Simulation summary

crystal	symmetry	case	functional	result
Sc2Cu6Ge (scandium copper germanide)	C2/m, monoclinic	-	r2SCAN meta-GGA	min. Sc–1NN distance 2.741 Å; longest Sc–neighbour distance in the first coordination sphere 3.431 Å
RuCuF6	P-31c	on the lattice of RuAgF6	BEEF-vdW	largest atomic spin magnetic moment 1.915 μ_B
As3 Rh4 Sb1 Zr4	P-43m, cubic	-	OFR2	average electron effective mass 0.35 mₑ
Bi1 Ge1 Sc1 Te4	-	ultrathin sheet	HSE06 hybrid DFT	calculated minimum direct energy gap 1.276 eV; orientationally averaged effective hole mass (harmonic average) 0.392 mₑ
Br2 I1 K1	R-3m, rhombohedral	-	SCAN	average electron effective mass 0.73 mₑ
Tl2SeCl4Br2	I4/mmm	-1.5% biaxial strain in the (001) plane	TM	calculated energy band gap 2.3 eV
Sr2V2O7 (strontium vanadium oxide)	C2/m, monoclinic	-	PET-OMat-S (machine-learned potential)	lowest optical phonon frequency at Γ (imaginary shown as negative) 71.00 cm⁻¹
Al4 Ga4 Se7 Te1	P3m1, trigonal	+1.5% (0001) biaxial strain	HSE06+D3(BJ)	calculated energy band gap 1.6 eV